First-principles data

Al$_{8}$Mo$_{3}$ in C2/m, antisite Al on the Mo sublattice, 2-fold Wyckoff position with site symmetry 2/m, cell angle β = 101° | r²SCAN | relaxation volume (99-site supercell) 5.6 Å³
Al(N(CH$_{3}$)$_{2}$)Cl$_{2}$* → Al(N(CH$_{3}$)$_{2}$)Cl* + Cl* on the Al/Co-terminated CoAl(110) surface | harmonic transition-state theory on optB88-vdW//rev-vdW-DF2 (remark: the same calculation in rev-vdW-DF2 missed its lab check on barriers) | log10 of the forward rate constant in s⁻¹ (200 °C) 12.0 | log10 of the forward rate constant in s⁻¹ (300 °C) 12.1 | log10 of the forward rate constant in s⁻¹ (400 °C) 12.2 | log10 of the backward rate constant in s⁻¹ (300 °C, per site at unit coverages) 9.9 | log10 of the reaction probability per collision from the gas (300 °C) 0.0
the aqueous cleavage of the Si-O bond of Si(NH2)2(OH)-OSiH3 (a cluster model of silicon oxynitride) by HF, 3 further explicit waters, etchant at 1 mol/L, associative path | ωB97M-V/C-PCM//B3LYP-D4 (remark: this method missed its lab check; probably overstates the barrier, as another protonated group would leave first) | Gibbs energy barrier at 25 °C (largest rise from the reactants or any minimum reached first) 71.2 kJ/mol | log10 of the Eyring rate per bond in s⁻¹ (25 °C, 1 mol/L of etchant) 0.3
SiH$_{3}$Br/W(110) | optB88-vdW//rev-vdW-DF2 (remark: the same calculation in rev-vdW-DF2 missed its lab check; some starts fell apart, so it may be short-lived) | adsorption energy (negative if bound) -2.55 eV | formation energy (against SiH4(g), HBr(g) and H2(g)) -3.31 eV
Ir(111) with a quarter monolayer of O adsorbed at fcc hollows in a (2×2) pattern, O atom (bonded to C, and to Ir of the surface) of intact adsorbed acetic acid, surface coverage 0.98 nm⁻² | r²SCAN on r²SCAN+rVV10 geometries (remark: at best metastable, as a reacted form is lower) | Bader charge of O (ground state) -1.17 e | Bader charge of O (with the core hole, counting its charge) -0.72 e | adsorbate's gain of Bader electrons with the core hole (which overstates the charge transfer) 0.49
an extra Ru atom in hydrogenated amorphous silicon nitride (SiN:H) with 20% H, mean over cells' lowest sites | PBEsol on r²SCAN geometries (remark: not checked against measurements; the glass is a bond-switching model; this method may prefer other sites) | transition level above valence band (0/-1) 2.36 eV
α-cristobalite SiO2(101) with 4.9 single silanols per nm², C atom (in C7H9Ru; bonded to 3 H and C) of the adsorbed product of the step O-H* + Ru(EtCp)(dmpd) → O-Ru(EtCp)* + Hdmpd (dmpd = 2,4-dimethylpentadienyl), coverage 0.61 per nm² | PBEsol ΔSCF on r²SCAN+rVV10 geometries (remark: its lab check passed, but had no case like this; the product may have lower forms) | core-level C 1s binding energy (from the vacuum level of the adsorbate-free surface, calibrated to one measured line) 290.13 eV
non-crystalline In-Ga oxide of metal composition In:Ga = 1:2, Ga atom (bonded to 4 O; 2.63 Å from the defect) at an O vacancy holding two H (charge 0; as two H on metals; the missing O was bonded to 1 In and 2 Ga; nearest metals Ga at 1.9 Å, In at 2.4 Å, In at 3.1 Å, Ga at 3.3 Å and Ga at 3.4 Å) | r²SCAN (remark: such values missed their lab check; a learned potential made the glass; includes a lasting rearrangement of the glass) | quadrupole coupling C_Q of ⁷¹Ga -10.7 MHz | field-gradient asymmetry η 0.68
H at an interstitial site in amorphous In-Ga oxide (In:Ga = 1:1 at. ratio), mean across sites | r²SCAN + transition-state theory (remark: a learned potential made the glass; not checked against measurements) | log10 of the lowest-barrier hop's rate per second (charge +1, the proton moves to another O, at 100 °C) 4.8 | log10 of the lowest-barrier hop's rate per second (charge +1, the proton moves to another O, at 250 °C) 7.1 | log10 of the lowest-barrier hop's rate per second (charge +1, the proton moves to another O, at 400 °C) 8.2
hydrolytic cleavage of the Si-Si bond of SiH$_{2}$F-SiH$_{3}$ in liquid water (cluster model for Si), +3 explicit H2O, pure H2O, associative | r²SCAN-D4/SMD//B3LYP-D4 (remark: this method missed its lab check; the change with temperature is unreliable; the vibrations don't confirm a saddle) | log10 of the Eyring rate per bond in s⁻¹ (80 °C, in pure water) -0.8 | log10 of the Eyring rate per bond in s⁻¹ (160 °C, in pure water) 0.3
conversion of the ring species cyclo[CH(CH$_{2}$CH$_{3}$)CH$_{2}$CH$_{2}$CH$_{2}$CH$_{2}$CH$_{2}$]* to cyclo[C(CH$_{2}$CH$_{3}$)CH$_{2}$CH$_{2}$CH$_{2}$CH$_{2}$CH$_{2}$]* with release of H* onto Ru(10$\bar{1}$1) | harmonic transition-state theory on RPBE//rev-vdW-DF2 | log10 of the backward rate constant in s⁻¹ (300 °C, per site at unit coverages) 5.1 | log10 of the reaction probability per collision from the gas (300 °C) -18.1
bare Rh(111) slab, C atom (bonded to H, 2 C and Ru, and to Rh of the surface) of intact adsorbed Ru(EtCp)2, surface coverage 1.01 nm⁻² | RPBE ΔSCF on r²SCAN+rVV10 geometries (remark: its lab check passed, but had no case like this; partly dissociated, with a bond stretched by over 18%) | core-level C 1s binding energy (from the Fermi level, calibrated to one measured line) 284.44 eV
reaction (COF)$_{2}$(g) + e⁻ → OCFCO⁺(g) + F(g) + 2e⁻, parent molecule: oxalyl fluoride | PBE0-D3(BJ)//ωB97X-D3(BJ) | thermochemical threshold energy at 0 K 13.81 eV
the gas-phase reaction MoEtCl5 → MoCl5 + Et | a collision-limit estimate on ωB97M-V//PBE0-D3(BJ) (remark: not checked against measurements; unsure, as CCSD(T) disagrees; at the collision or kT/h limit) | log10 of an upper bound on the high-pressure rate constant in s⁻¹ (200 °C) 13.0
Cu(111) (clean surface), reaction Ru(EtCp)2 → C14H17Ru* + H* (by C-H scission; Ru(EtCp)2 = bis(ethylcyclopentadienyl)ruthenium) at a full inhibitor layer of butylamine (bound by BuNH2 → C4H10N* + ½ H2; 6.1 per nm²), cell footprint 1.48 nm², gas pressure set to 10 Pa | transition-state theory on rev-vdW-DF2//r²SCAN+rVV10 (remark: not checked against measurements; a surface atom is drawn up, over an unknown barrier; an inhibitor lifts off the surface, over an unknown barrier; from a constrained structure, not a true saddle; includes a rearrangement of the surface; with estimated vibrations) | Arrhenius activation energy of the reaction from the adsorbed state (250 °C) 2.76 eV | log10 of the rate constant of the reaction from the adsorbed state in s⁻¹ (250 °C) -12.7 | log10 of the reaction probability per collision (250 °C) -28.6
CH$_{3}$NH$_{2}$* dissociation into CH$_{3}$* and NH$_{2}$* on the Co/Si-terminated CoSi(100) surface | r²SCAN+rVV10//rev-vdW-DF2 (remark: not checked against measurements; the energy of spin polarization is rev-vdW-DF2's; the slab's lower magnetic state isn't used) | reaction energy (each species adsorbed separately) -0.52 eV
MoOI$_{2}$ on Si-terminated Mo$_{5}$Si$_{3}$(110) | RPBE//rev-vdW-DF2 (remark: the same calculation in rev-vdW-DF2 missed its lab check) | adsorption energy (negative if bound) -2.92 eV | formation energy (against Mo(s), HI(g), H2O(g) and H2(g)) -2.49 eV
SiC in F-43m, slip by 1/2[1-10] on (111), in the shuffle set, under 2% compressive biaxial strain in the plane | r²SCAN (remark: not checked against measurements) | unstable stacking fault energy (relaxed only along the normal) 4093 mJ/m² | fraction of the slip at the energy's maximum (relaxed only along the normal) 0.5 | greatest restoring stress (relaxed only along the normal) 44.11 GPa
non-crystalline InGaZnO$_{4}$, O atom (bonded to 2 In and 1 Zn; 3.52 Å from the defect) at an O vacancy holding one H (charge -1; as H on metal; the missing O was bonded to 3 In and 1 Zn; nearest metals Zn at 1.5 Å, Zn at 1.7 Å, Zn at 1.8 Å, Zn at 2.4 Å and Zn at 3.2 Å) | HSE06 on r²SCAN geometries (remark: such values missed their lab check; a learned potential made the glass; metals trap two of the electrons, and in HSE06 such forms are almost never as stable as charge +1; includes a lasting rearrangement of the glass) | quadrupole coupling C_Q of ¹⁷O 4.94 MHz
zinc blende Al$_{0.75}$Sc$_{0.25}$N doped with 2.08% Gd on the cation sites, relaxed lattice parameters and positions (zero stress), one Al$_{35}$Sc$_{12}$GdN$_{48}$ SQS, no configurational averaging | r²SCAN+rVV10 (remark: the same calculation in HSE06 missed its lab check; 4f levels left out) | computed band gap (counting any defect levels) 3.17 eV
tetragonal lead titanate in P4mm, F at the O position, 1b site, CN = 1 (Ti), d$_{avg}$ = 1.76 Å | DD-RSH-CAM (remark: this method missed its lab check on levels) | zero phonon line (hole capture at charge 0) 2.33 eV | relaxation energy (hole capture at charge 0) 1.19 eV | mean phonon energy (hole capture at charge 0) 81 meV | lower bound on the Huang Rhys factor (hole capture at charge 0) 14.7 | classical barrier to nonradiative capture (hole capture at charge 0) 0.28 eV | emission peak if radiative (hole capture at charge 0) 1.14 eV
H–Li pair (neutral atoms, isolated), lowest electronic state found, unrestricted calculation | scalar-relativistic Hartree-Fock (remark: unlike r2SCAN's) | net number of unpaired spins (0.4 Å apart) 2
gas-phase reaction CrO2(OtBu)2 → CrO2(OtBu) + OtBu | a collision-limit estimate on r²SCAN-D4//PBE0-D3(BJ) (remark: not checked against measurements) | log10 of an upper bound on the high-pressure rate constant in s⁻¹ (200 °C) -15.6 | log10 of an upper bound on the high-pressure rate constant in s⁻¹ (300 °C) -9.2 | log10 of an upper bound on the high-pressure rate constant in s⁻¹ (400 °C) -4.6
InGaZnO$_{4}$ in the R3m structure with 11.1% Nb occupancy of the In positions (dopant density 1.4×10²¹ cm⁻³), layered Ga/Zn ordering, periodically repeated neutral impurities of C$_{s}$ symmetry, r2SCAN lattice of the pure host crystal, spin-orbit coupling not included | r²SCAN (remark: not checked against measurements; another form is close in energy, and other methods may prefer it) | Fermi level above the conduction band edge (undoped host with as many electrons in rigid bands) 1.338 eV | density of states at the Fermi level (undoped host with as many electrons in rigid bands) 2.1e+21 per eV per cm³